DFT results

## p(2×1)-O/Mo(110) (0.5 ML, threefold hollow), C atom (bonded to 3 H and C) of intact adsorbed BuSH, surface coverage 0.89 nm⁻²
r²SCAN ΔSCF on r²SCAN+rVV10 geometries results
remark: its lab check passed, but had no case like this; at best metastable, as a reacted form is lower; the hole is probably overscreened in this small cell
BE(C 1s) relative to the Fermi edge with single-line experimental calibration: 284.62 eV

## dried amorphous SiO2, with strained, exposed Si and 1.4 free OH per nm², C atom (in C2F3O2; bonded to 3 F and C) of reacted CF3COOH (split into C2F3O2 (on Si) and H (on O)), coverage 0.69 per nm²
r²SCAN ΔSCF on r²SCAN+rVV10 geometries results
remark: its lab check passed, but had no case like this; one small patch, and a learned potential made the glass; the surface is metastable, as it has a lower form; other products may be lower
C 1s core ionization energy (relative to the vacuum level of the surface with no adsorbate, calibrated using one experimental peak): 298.61 eV

## Ru(0001), with a quarter layer of O in hcp hollows (2×2), C atom (bonded to 3 H and C) of intact adsorbed EtI, coverage 0.99 per nm²
RPBE ΔSCF on r²SCAN+rVV10 geometries results
remark: its lab check passed, but had no case like this
BE(C 1s) relative to the Fermi edge with single-line experimental calibration: 284.82 eV

## hydroxylated m-HfO<sub>2</sub>(-111) with terminal and bridging OH coverages of 2.3 and 2.3 nm⁻², C atom (in C12H14Hf; bonded to 3 H and C; 1.1 Å above the adsorbate-free surface's top heavy atom) of the adsorbed product of the step O-H* + O-Hf(MeCp)2(OMe)* → (O)2Hf(MeCp)2* + MeOH (earlier: Hf(MeCp)2Me(OMe) binds at O-H and loses Me as CH4), surface coverage 0.76 nm⁻²
PBEsol ΔSCF on r²SCAN+rVV10 geometries results
remark: its lab check passed, but had no case like this; the product may have lower forms
C 1s core ionization energy (relative to the vacuum level of the surface with no adsorbate, calibrated using one experimental peak): 290.19 eV

## Si(100)-(2×1), with one H on each dimer atom, C atom (in CHF2; bonded to H and 2 F, and to Si of the surface) of reacted CF2 (turned into CHF2 (with H from the slab, on Si)), coverage 0.85 per nm²
PBEsol ΔSCF on r²SCAN+rVV10 geometries results
remark: other products may be lower
C 1s core ionization energy (relative to the vacuum level of the surface with no adsorbate, calibrated using one experimental peak): 292.95 eV

## hydroxylated α-Al2O3(0001), with 15.3 bridging OH per nm², C atom (in a molecule with no bond to the surface; bonded to 3 H and O) of intact adsorbed MeOH, coverage 0.73 per nm²
PBEsol ΔSCF on r²SCAN+rVV10 geometries results
C 1s core ionization energy (relative to the vacuum level of the surface with no adsorbate, calibrated using one experimental peak): 290.99 eV

## gaseous 2,3-dimethyl-1,3-butadiene (dmbd), C atom (bonded to 3 C; one of 2 alike), molecule in vacuo
r²SCAN ΔSCF on r²SCAN+rVV10 geometries results
C 1s ionization potential (IP, relative to vacuum, aligned to one experimental line): 290.65 eV
C 1s CLS relative to C coordinated to 4 H in an isolated CH<sub>4</sub> molecule: -0.19 eV
initial-state term of ΔE<sub>B</sub>(C 1s) relative to C attached to 4 H in CH<sub>4</sub> gas: 0.99 eV
C 1s core-level shift minus its initial-state part, relative to C bonded to 4 H in gas-phase CH<sub>4</sub>: -1.18 eV

## gaseous ethyldimethylamine (NEtMe2), C atom (bonded to 3 H and C), molecule in vacuo
HSE06 ΔSCF on r²SCAN+rVV10 geometries results
C 1s ionization potential (IP, relative to vacuum, aligned to one experimental line): 290.51 eV
C 1s CLS relative to C coordinated to 4 H in an isolated CH<sub>4</sub> molecule: -0.33 eV

## gaseous 1-ethylcyclopentadiene (EtCpH), C atom (bonded to 3 C), molecule in vacuo
PBEsol ΔSCF on r²SCAN+rVV10 geometries results
C 1s ionization potential (IP, relative to vacuum, aligned to one experimental line): 290.07 eV
C 1s CLS relative to C coordinated to 4 H in an isolated CH<sub>4</sub> molecule: -0.77 eV

## bare amorphous InGaZnO4, C atom (bonded to 3 H and Zn) of intact adsorbed ZnMe2, coverage 0.86 per nm²
PBEsol ΔSCF on r²SCAN+rVV10 geometries results
remark: its lab check passed, but had no case like this; one small patch, and a learned potential made the glass; at best metastable, as a reacted form is lower
C 1s core ionization energy (relative to the vacuum level of the surface with no adsorbate, calibrated using one experimental peak): 289.20 eV